DFT results

[r2SCAN] Rb2O2 [Immm]: E_form = -1.13 eV per atom [experiment: formation enthalpy = -472 kJ/mol (298 K)]
[HSE06] Rb2GeTe5 [I4/mcm]: computed energy gap = 0.76 eV
[r2SCAN+rVV10] NaMnCl₄ [No. 15]: maximum local magnetic moment = 3.61 μB, Js = 0.00 T, FM stabilisation energy against the most favourable competing order = -15 meV per magnetic atom
[r2SCAN+rVV10] half-Heusler hafnium nickel tin: bulk modulus B = 143 GPa